Simulation summary

Within r²SCAN+rVV10, Ga2BaAs2 (P2_1/c) (at a temperature of 300 K) is found to have a frequency at which the normalised accumulated lattice thermal conductivity for 100 nm crystallites reaches 50% of 42 cm^-1 and a frequency at which the normalised accumulated lattice thermal conductivity for 100 nm crystallites reaches 90% of 92 cm^-1.

Within r²SCAN+rVV10, GaAgGeSe4 (I-4) (at a temperature of 600 K) is found to have a frequency at which the normalised accumulated lattice thermal conductivity for 100 nm crystallites reaches 50% of 30 cm^-1 and a frequency at which the normalised accumulated lattice thermal conductivity for 100 nm crystallites reaches 90% of 75 cm^-1.

Ba2BiMnS5 (Cmc21) (at 300 K) was studied in r²SCAN+rVV10, where its frequency at which the normalised accumulated lattice thermal conductivity for 100 nm crystallites reaches 50% equals 40 cm^-1 and its frequency at which the normalised accumulated lattice thermal conductivity for 100 nm crystallites reaches 90% equals 103 cm^-1.

CuNbO3F (P-1) (at 600 K) was studied in r2SCAN, where its frequency at which the normalised accumulated lattice thermal conductivity for 100 nm crystallites reaches 50% equals 87 cm^-1 and its frequency at which the normalised accumulated lattice thermal conductivity for 100 nm crystallites reaches 90% equals 364 cm^-1.

Gd2GeO5 (Pnma) (at a temperature of 300 K) was studied in r2SCAN, where its frequency at which the normalised accumulated lattice thermal conductivity for 100 nm crystallites reaches 50% equals 66 cm^-1 and its frequency at which the normalised accumulated lattice thermal conductivity for 100 nm crystallites reaches 90% equals 216 cm^-1.

Within r²SCAN+rVV10, La4N2Te3 (Pnma) (at a temperature of 300 K) is found to have a frequency at which the normalised accumulated lattice thermal conductivity for 100 nm crystallites reaches 50% of 42 cm^-1 and a frequency at which the normalised accumulated lattice thermal conductivity for 100 nm crystallites reaches 90% of 356 cm^-1.

Within r²SCAN+U, FeGd3O6 (Cmc2_1) (at a temperature of 300 K) is found to have a frequency at which the normalised accumulated lattice thermal conductivity for 100 nm crystallites reaches 50% of 62 cm^-1 and a frequency at which the normalised accumulated lattice thermal conductivity for 100 nm crystallites reaches 90% of 186 cm^-1.

Within r²SCAN+U, NbMnO4 (C2/m) (at a temperature of 600 K) is found to have a frequency at which the normalised accumulated lattice thermal conductivity for 100 nm crystallites reaches 50% of 89 cm^-1 and a frequency at which the normalised accumulated lattice thermal conductivity for 100 nm crystallites reaches 90% of 327 cm^-1.

Within r²SCAN+rVV10, Mg5TeSe4 (P3m1) (at a temperature of 300 K) is found to have a frequency at which the normalised accumulated lattice thermal conductivity for 100 nm crystallites reaches 50% of 68 cm^-1 and a frequency at which the normalised accumulated lattice thermal conductivity for 100 nm crystallites reaches 90% of 113 cm^-1.

Within r2SCAN, La2GeS5 (P2_1/c) (at a temperature of 300 K) is found to have a frequency at which the normalised accumulated lattice thermal conductivity for 100 nm crystallites reaches 50% of 42 cm^-1 and a frequency at which the normalised accumulated lattice thermal conductivity for 100 nm crystallites reaches 90% of 99 cm^-1.

Within r2SCAN, ZrF4 (zirconium(IV) fluoride) (P-1) (at a temperature of 300 K) is found to have a frequency at which the normalised accumulated lattice thermal conductivity for 100 nm crystallites reaches 50% of 75 cm^-1 and a frequency at which the normalised accumulated lattice thermal conductivity for 100 nm crystallites reaches 90% of 274 cm^-1.

VAlCa2O5 (Cm) (at a temperature of 600 K) was studied in r²SCAN+U, where its frequency at which the normalised accumulated lattice thermal conductivity for 100 nm crystallites reaches 50% equals 111 cm^-1 and its frequency at which the normalised accumulated lattice thermal conductivity for 100 nm crystallites reaches 90% equals 518 cm^-1.

Y2Se2S (Immm) (at 600 K) was studied in r²SCAN+rVV10, where its frequency at which the normalised accumulated lattice thermal conductivity for 100 nm crystallites reaches 50% equals 68 cm^-1 and its frequency at which the normalised accumulated lattice thermal conductivity for 100 nm crystallites reaches 90% equals 146 cm^-1.

In2Zn5Ba3O11 (F-43m) (at a temperature of 300 K) was studied in r2SCAN, where its frequency at which the normalised accumulated lattice thermal conductivity for 100 nm crystallites reaches 50% equals 46 cm^-1 and its frequency at which the normalised accumulated lattice thermal conductivity for 100 nm crystallites reaches 90% equals 125 cm^-1.

HfBa2O4 (I4/mmm) (at a temperature of 600 K) was studied in r2SCAN, where its frequency at which the normalised accumulated lattice thermal conductivity for 100 nm crystallites reaches 50% equals 86 cm^-1 and its frequency at which the normalised accumulated lattice thermal conductivity for 100 nm crystallites reaches 90% equals 349 cm^-1.

PrSO5H (P2_1/c) (at a temperature of 300 K) was studied in r2SCAN, where its frequency at which the normalised accumulated lattice thermal conductivity for 100 nm crystallites reaches 50% equals 60 cm^-1 and its frequency at which the normalised accumulated lattice thermal conductivity for 100 nm crystallites reaches 90% equals 179 cm^-1.